Task: estimate the rVV10 result for trigonal Ga$_{3}$Al$_{3}$Te$_{2}$SeS$_{3}$ (P31m).
Answer: mean electron effective mass 0.18 m_e